With HSE06, we obtain for the point defect Cu$_\text{In}$ in wurtzite InN in P6$_3$mc (remark: a further charge may be stable; this method missed its lab check) a maximum stable charge state of 2 e and a lowest stable charge state q of 0.00 e. With r2SCAN with HSE06 band edges, we obtain for the point defect C$_\text{O}$ in HfO$_2$ in P4$_2$/nmc (remark: an unsure finite-size correction) a 0–0 transition energy for hole capture starting from charge state +5 of 3.67 eV, a Franck-Condon shift d$_{FC}$ for capture of a hole by a center of charge +5 of 2.46 eV, a mean phonon energy of the q → q + 1 hole-capture transition with q = +5 of 75 meV, a lower bound to the Huang-Rhys S factor for hole capture at a centre in charge state +5 of 33.0, a classical activation energy for non-radiative capture of a hole by the defect with charge +5 of 0.15 eV and an emission bandwidth at room temperature for hole capture by a center of charge +5 of 1.07 eV. Calculations on an In atom (neighbours O at 2.08, 2.11, 2.13 and 2.16 Å; nearest metal Zn at 3.13 Å; 2.22 Å from the defect) with the most spin in its sphere at an O vacancy (charge +1; the missing O was bonded to 3 In and 1 Ga; nearest metals Ga at 1.7 Å, In at 2.2 Å, In at 2.5 Å, In at 2.9 Å and In at 3.4 Å) in a-InGaZnO (In:Ga:Zn = 3:1:1) with HSE06 on r2SCAN geometries (remark: not checked against measurements; a learned potential made the glass; this method's Ga and In couplings were 30 to 70% too small in two measured radicals; the isotropic part lacks core polarization; this form is never the stable one in HSE06) yield a ¹¹⁵In Fermi contact hyperfine coupling of 2033 MHz, a smallest-magnitude principal value of the ¹¹⁵In hyperfine tensor of 1963 MHz, a ¹¹⁵In hyperfine coupling tensor principal component (intermediate in magnitude) of 1968 MHz and a principal value of A(¹¹⁵In) with the largest magnitude of 2167 MHz. With LAK on r2SCAN geometries, we obtain for an O atom (bonded to 1 In, 1 Ga and 1 Zn; 2.92 Å from the defect) at an O vacancy holding one H (charge +1; as H on metal; the missing O was bonded to 1 In, 2 Ga and 1 Zn; nearest metals Ga at 1.7 Å, In at 2.5 Å, Ga at 2.6 Å, Zn at 2.7 Å and Ga at 3.4 Å) in low-density non-crystalline InGaZnO$_4$ (mass density 5.53 g/cm³) (remark: such values missed their lab check; a learned potential made the glass; the sign means little, as η is near 1) a ¹⁷O quadrupole coupling C_Q (eQV_zz/h) of -4.12 MHz. Calculations on Sc on Sn's site in rutile SnO2 in P42/mnm with HSE06 (remark: a lower state may be missing; a charge may not be stable; not checked against measurements) yield an emission FWHM at room temperature for electron capture in charge state 0 of 0.68 eV. Calculations on self-trapped holes (a peroxide at charge +2) in amorphous Ga2O3 (on atoms within a few Å of an O site at the top of the valence band, originally bonded to Ga at 1.84 Å, Ga at 1.92 Å, Ga at 2.11 Å) with HSE06 (relaxed in HSE06) (remark: a learned potential made the glass; not checked against measurements, and a related check on crystals missed; one site in one model; a lower form of another sort isn't counted) yield a U_eff of -0.97 eV. Calculations on a full inhibitor layer of 1-octanethiol (bound by OctSH → C8H17S* + ½ H2) on bare (110) face of molybdenum (1.54 nm² cell, 5.9 molecules per nm²) with RPBE//r2SCAN+rVV10 (remark: r2SCAN+rVV10 missed its lab check on layers' densities and losses) yield a total reaction energy of the layer divided by its number of molecules of -0.76 eV and a reaction energy for re-adsorption of the most weakly bound molecule of 0.42 eV. Calculations on Zn and Zr co-doped wurtzite AlN (8.33% and 8.33% of cation sites, respectively) ((0001) film at 0% biaxial strain, one quasi-random Al40Zn4Zr4N48 cell) with r2SCAN+rVV10 (remark: not checked against measurements) yield a piezoelectrically stiffened longitudinal sound velocity along the c axis of 9.65 km s⁻¹. With HISS + transition-state theory with a kT/h prefactor, we obtain for an N dangling bond (backed by two Si) near the interface of Si$_3$N$_4$ on the polar faces of GaN (2.7 Å into the amorphous Si3N4 from interface 1, the Ga face, (0001), of GaN against Si3N4, total charge 0, reaction: N-H + H′2 → N-H′ + HH′) (remark: one path at one site in one model; the bonds that change differ from those named; an end point may not be fully relaxed; more than one step, with one saddle converged; not checked against measurements) a common logarithm of the zero-point-corrected back-reaction rate in s⁻¹ at 125 °C of -5.1 and a common logarithm of the zero-point-corrected back-reaction rate in s⁻¹ at 400 °C of 2.5. Calculations on the displacement of H$_2$O from [Ir(H$_2$O)$_6$]³⁺ by NH$_2$OH to form [Ir(NH$_2$OH)(H$_2$O)$_5$]³⁺ in aqueous solution (ligand, in any protonation state: hydroxylamine) with ωB97M-V/SMD//B3LYP-D4 with 12 explicit outer waters (remark: this method missed its lab check; the method's mean absolute error on like measurements is 1.8 log units) yield a log K for binding at 25 °C of 11.0 and a Δ$_r$G⦵(25 °C) of -62.5 kJ/mol. Calculations on gaseous SiH3(NHiPr) with PBE0-D3(BJ) yield a dipole moment of 1.26 D, a highest occupied molecular orbital (HOMO) energy of -6.77 eV, a calculated H-L gap of 6.54 eV, a ZPVE of 355.5 kJ/mol, a S°_298 of 360 J/(mol K) and a strongest IR band position (harmonic) of 962 cm-1. Calculations on the point defect Hf$_\text{Si}$ in HfSi$_2$ in Cmcm (the 4c Si site whose nearest neighbor is Si at 2.58 Å) with PBEsol + dilute-defect thermodynamics (remark: not checked against measurements) yield an E$_f$,eff (low T, stoichiometric composition) of 4.32 eV. With PBE0-D3(BJ)/SMD//B3LYP-D4, we obtain for the reaction H$_2$SO$_4$ + Si(OH)$_4$ → H$_2$O + Si(OH)$_3$(OS(O)$_2$(OH)) in water (undissociated molecules at 1 mol/L in pure water, no explicit solvent) (remark: checked against only a few measurements) a Δ$_r$G(25 °C) of 14.3 kJ/mol. Calculations on Al$_2$O$_3$ in R$\bar{3}$c (corundum-type structure, in shear on (01-12) along [0-111], other stresses relaxed) with RPBE (remark: not checked against measurements) yield an engineering shear strain at peak shear stress of 15.8 %. Calculations on one Cu atom on free-standing monolayer GaS with one S vacancy in the upper face with rev-vdW-DF2 on r2SCAN+rVV10 geometries (remark: not checked against measurements; leaving the opening costs more) yield a trans-sheet penetration energy barrier measured from the deepest adsorption or binding site of 1.57 eV. Calculations on WCl5 adsorbed on a full inhibitor layer of bis(dimethylamino)dimethylsilane (bound by SiMe2(NMe2)2 → SiC4H12N* + C2H6N*; 1.1 per nm²), less one molecule per cell, on pristine TiN(100) (1.78 nm² cell) with rev-vdW-DF2//r2SCAN+rVV10 (remark: not checked against measurements; its electronic state is in doubt) yield an adsorption energy of the intact molecule, negative when bound of -5.43 eV. Calculations on the reaction Al(CH3)I* → Al(CH3)* + I* on Al-terminated Al3Ti(110) with RPBE//rev-vdW-DF2 (remark: this method puts whole depositions too far uphill) yield an energy of reaction with all species adsorbed separately of 0.04 eV. With r2SCAN+rVV10, we obtain for the reaction SiCl2* → SiCl* + Cl* (decomposition of an adsorbed fragment; the group's Cl moves to a surface Si atom that is two bonds from its site) bridging the two atoms of one dimer (Si and Si) on otherwise clean Si$_{0.5}$Ge$_{0.5}$(001)-2×1 with its in-plane lattice constant fixed to that of Si (strain −2.0%) (2.36 nm² cell) (remark: one random arrangement of the alloy) a ZPVE correction to the activation barrier of -0.02 eV and a ZPE correction to the reaction energy of -0.01 eV. Calculations on the point defect Sc$_\text{Rh}$ in face-centered cubic Rh with RPBE (remark: the same calculation in PBEsol missed its lab check) yield a one third of the trace of the isotropic elastic dipole tensor, Tr(P)/3 (positive if the defect expands the lattice) of 6.8 eV. Calculations on the reaction Te (adatom) + Ge (top layer) → Te (top layer) + Ge (adatom) (an adatom's exchange into the top layer) on clean Si(001)-(2×1) with a top layer of Ge (2.36 nm² cell) with transition-state theory on HSE06-D3(BJ)//r2SCAN+rVV10 (remark: not checked against measurements) yield a log k (base 10, s⁻¹), 400 °C of 5.9, a log k (base 10, s⁻¹), 600 °C of 7.5, a log k (base 10, s⁻¹), 800 °C of 8.5 and a log k (base 10, s⁻¹), 1000 °C of 9.2. Calculations on the gas-phase dissociative electron attachment e⁻ + TiCp(OMe) → Ti(OMe) + Cp⁻ with ωB97M-V//ωB97X-D3(BJ) (remark: not checked against measurements; a ground state's spin is unsure) yield a 0 K thermochemical threshold energy of 2.79 eV. Calculations on gaseous VO(OiPr)3 (name: triisopropoxooxovanadium) with r2SCAN-D4//ωB97X-D3(BJ) (remark: not checked against measurements) yield a vertical IP of 8.76 eV, an adiabatic ionization energy of 8.75 eV, a vertical electron affinity (VEA) of 0.04 eV, an adiabatic electron affinity of 1.06 eV and an anion VDE of 1.94 eV. With HSE06 on r2SCAN geometries, we obtain for an O atom (bonded to 1 In, 1 Ga and 2 Zn; 3.66 Å from the defect) at interstitial H (charge -1; as H on metal; nearest metals Ga at 1.6 Å, Ga at 2.1 Å, Zn at 2.9 Å, Ga at 3.2 Å and Ga at 3.2 Å) in a-InGaZnO (In:Ga:Zn = 2:1:2) (remark: such values missed their lab check; a learned potential made the glass; usually not the lowest form at this charge) a ¹⁷O quadrupole coupling C_Q (eQV_zz/h) of 4.00 MHz. Calculations on the reaction O-H* + SiMe3(NMe2) → O-SiMe3* + HNMe2 (first ligand exchange) on AlN(10$\bar{1}$0), outermost Al atoms each bonded to one OH, outermost N atoms each bonded to one H (0.93 nm² cell) with RPBE//r2SCAN+rVV10 (remark: not checked against measurements) yield a pre-reaction adsorption energy, negative when bound of 0.30 eV, an overall reaction energy, from separated reactants to separated products of -0.41 eV, a pre-desorption reaction energy, from separated reactants to adsorbed products of 0.10 eV and an E$_{des}$ of the gaseous product of -0.51 eV. Calculations on the isolated neutral He–Cd diatomic system (lowest electronic state found, head-on collision, by centre-of-mass energy) with scalar-relativistic LDA (remark: not checked against measurements) yield a distance of closest approach at 1 eV of 1.857 Å, a distance of closest approach at 3 eV of 1.511 Å, a distance of closest approach at 10 eV of 1.181 Å, a distance of closest approach at 30 eV of 0.915 Å, a distance of closest approach at 100 eV of 0.646 Å and a distance of closest approach at 300 eV of 0.448 Å. With RPBE//r2SCAN+rVV10, we obtain for the etch reaction CoCl2(s) + 2 H(Me2amd)(g) → Co(Me2amd)2(g) + 2 HCl(g) (Me2amd = N,N'-dimethylacetamidinate) of CoCl$_2$ (bulk) in R-3m (remark: only r2SCAN+rVV10 has a lab check's verdict; another spin state is close in energy) a ΔE$_{overall}$ per atom removed of 1.45 eV. Calculations on interstitial Y in diamond cubic Si in Fd-3m (charge +2, spin 1/2, about C3v symmetry, nucleus: Si with 4 Si at 2.35 to 2.36 Å, 4.55 Å from the atom with the most spin, mean of 3 alike) with HSE06 (remark: the isotropic part lacks core polarization) yield an eigenvalue of A(²⁹Si) closest to zero of -20.7 MHz, a ²⁹Si hyperfine parameter A$_2$ (principal values ordered by magnitude) of -20.9 MHz and a largest-magnitude principal value of the ²⁹Si hyperfine tensor of -21.8 MHz. With r²SCAN, we obtain for a Ga atom (neighbours O at 1.80, 1.83, 1.89 and 1.93 Å; nearest metal Ga at 3.06 Å; 4.47 Å from the defect) at interstitial H (charge 0; as H on metal; nearest metals Ga at 2.2 Å, In at 2.8 Å, Ga at 2.8 Å, Ga at 3.0 Å and Ga at 3.1 Å) in amorphous indium gallium oxide with an atomic In:Ga ratio of 1:5 (remark: a learned potential made the glass; the structure isn't a minimum in HSE06; this method's Ga and In couplings were 30 to 70% too small in two measured radicals; the isotropic part lacks core polarization; this form is never the stable one in HSE06) a Ga-69 isotropic HFCC of 16.7 MHz, a principal ⁶⁹Ga hyperfine coupling constant of smallest magnitude of 14.2 MHz, a ⁶⁹Ga hyperfine principal value (intermediate in magnitude) of 14.5 MHz and a principal value of A(⁶⁹Ga) with the largest magnitude of 21.5 MHz. With LC-ωPBE-D3(BJ)/SMD//B3LYP-D4, we obtain for rupture of the Si–O bond of SiF$_3$-OSiH$_3$ (a molecular model of SiO$_2$) by F⁻-assisted water attack in aqueous medium (3 further explicit waters, etchant at 1 mol/L, an alternative to the lowest path found, associative path) (remark: this method missed its lab check; rough, as a constrained structure stands in for a saddle) an effective activation Gibbs energy at 25 °C (maximum rise above the lowest preceding minimum, reactants included) of 61.1 kJ/mol. With LAK on r2SCAN geometries, we obtain for an O atom (bonded to 2 In and 1 Ga at 1.94 to 2.14 Å) in amorphous In-Ga-Zn oxide (In:Ga:Zn = 1:2:1) (defect-free, quenched sample 3) (remark: such values missed their lab check; a learned potential made the glass) a ¹⁷O quadrupole coupling C_Q (eQV_zz/h) of 2.85 MHz. Calculations on randomly placed Al vacancies in RuAl in Pm-3m (11.8 per 100 lattice sites, or 24% of the Al sites, atoms at rest, averaged over directions) with PBEsol + Kubo-Greenwood (remark: not checked against measurements; run without spin, though such a defect may be magnetic) yield a ρ$_0$ of 75.5 μΩ·cm and a residual resistivity per unit defect concentration of 6.4 μΩ cm per % of sites. Calculations on a 2-atom Ru cluster on bare ZrN(100) (lowest form found, unreacted with the surface) with PBEsol (remark: the same calculation in r2SCAN+rVV10 missed its lab check) yield an E$_b$ = [n E$_{adatom}$/slab − E$_{cluster}$/slab − (n − 1) E$_{slab}$]/n of 0.36 eV, a dissociation energy for loss of one atom as an isolated adatom of 0.71 eV, a ΔE per atom relative to bulk metal of 2.04 eV and a cohesive energy per atom of the adsorbed cluster, including its bonding to the surface, vs. free atoms (positive = bound) of 5.72 eV.